First-principles data

HSE06 gives interstitial carbon near the 4H-SiC(1$\bar{1}$00)/SiO$_2$ interface (1.1 Å into the amorphous SiO2 from interface 1, bonded to 1 C + 1 O at charge +2, bonded to 1 O + 2 Si at charge -2) (remark: one site in one model; this method missed its lab check) an isotropic C$\bar{1}$3 HFC of the atom with the most spin, q = +1 of 99.7 MHz.